According to rVV10, substitutional Sn on the Al site (Sn_{Al}) in CuAlSSe (Cc) (1/10 substitution) (remark: doubtful: the moment doesn't fit the electron count, so bands are partly filled on this k-mesh) has a total spin magnetic moment of the cell of 0.876 μB and a maximum atom-resolved spin moment of 0.137 μB.

At the HSE06 level, the (100) surface of Fe5Co3 (I4/mmm) (5.9 Å film) (remark: doubtful) shows an E_vac − E_F of 4.70 eV.

According to HSE06, substitutional Ca on the Ba site (Ca_{Ba}) in Ba₂Nb₅O₉ (P4/mmm) (1/4 substitution) has a substitutional energy of 0.82 eV.

According to r²SCAN+rVV10, Hg substituting for In (site 1 of 4) in In4GaAl2N7 (Cm) (1 in 8) (remark: doubtful) has a calculated widest DOS gap near the Fermi level E_F of 0.679 eV.

At the GGA-PBEsol level, Se substituting for S (site 2 of 2) in Y6SbP2S3 (P-1) (1 in 9) shows a substitutional energy of 0.42 eV.

At the r²SCAN level, the (101) Fe₂CoB₂ surface (P4/mbm) (6.3 Å thin film) (remark: doubtful) shows a surface formation energy of 3.01 J/m2.

According to r²SCAN+SOC, the (112̄0) BaRh₂Zn surface (R3m) (8.7 Å thin film) has an E_vac − E_F of 3.19 eV.

At the r²SCAN level, Sn substituting for Ag (site 1 of 2) in Ag3PSe4 (Pmn21) (8.33% Sn) shows an avg. dopant–NN distance (6 neighbors) of 3.003 angstrom and a volume change per atom of 2.325 %.

According to mBEEF, NiAg8In5 (Amm2) (remark: doubtful: it includes the strain energy of another functional's geometry) has a formation energy of -0.02 eV atom⁻¹.

According to optPBE-vdW, SnBiSe (P3m1) has a calculated E_gap (HOMO-LUMO) of 0.116 eV.

According to TASK, a neutral Mg vacancy defect (Vac_{Mg}) (site 2 of 2) in Mg₃MnO₄ (Cmmm) (supercell size: 32 atoms) has a total spin magnetic moment of the cell of 0.000 μB and a maximum atom-resolved spin moment of 4.554 μB.

According to RPA@r²SCAN, TiAuCu2 (Fm-3m) has a formation energy of -0.19 eV atom⁻¹.

According to PET-OMat-S (machine-learned potential), the (001) Pd₄Au₅ surface (Immm) (11.9 Å thin film) has a surface formation energy of 1.42 J/m2.

According to HSE06, the (112̄0) SrZnBiH surface (P3m1) (13.5 Å thin film) has a CBM depth below vacuum of 2.77 eV.

According to HSE06, the (100) CaHf₂Ir₂ surface (I4/mmm) (4.4 Å thin film) has a calculated band gap of 0.00 eV.

According to MACE-MPA-0 (machine-learned potential), substitutional Ta on the Nb site (Ta_{Nb}) in Nb₂Cu₃Si (P6₃/mmc) (1/12 substitution) has a substitutional energy of 0.18 eV.